First-principles data

clean monoclinic HfO2(001) surface, surface Hf atom (bonded to 5 O, and to O of the adsorbate; 0.8 Å below the adsorbate-free surface's top heavy atom) beside intact adsorbed H2O, surface concentration Γ = 0.95 nm⁻² by r2SCAN+rVV10 (remark: the surface is metastable, as it has a lower form; at best metastable, as a reacted form is lower) → shortest Hf–O bond 1.99 angstrom, max. Hf-O bond distance 2.32 angstrom, r(Hf_surf–O_ads) 2.30 angstrom